Compound  Space group  Theory  Remark  Result
Sc2TaAsO8  Cmmm  PBEsol  -  hole conductivity effective mass (directional harmonic mean) 2.113 m_0; G$_{Hill}$ 100.9 GPa; modulus of elasticity (Hill average) 259.1 GPa; polycrystalline Poisson's ratio ν (Hill average) 0.284; longitudinal sound velocity v$_{l}$ (polycrystalline) 7.541 km s⁻¹
BaFeAsO$_{6}$  P312, No. 149  r2SCAN+rVV10  not the ground state  hole conductivity effective mass (directional harmonic mean) 3.058 m_0; largest single-site spin moment (m$_{max}$) 2.417 μB